Task: estimate the r2SCAN meta-GGA result for Er7P2Se6 (No. 225).
Answer: volume 24 Å³/atom

Task: estimate the r2SCAN meta-GGA result for Bi2Mn2Ca (No. 164).
Answer: volume 28 Å³/atom